ordered Hf0.75Zr0.25O2 [I-42m]
functional: revTPSS
remark: doubtful: it includes the strain energy of another functional's geometry
ΔHf: -3.50 eV atom⁻¹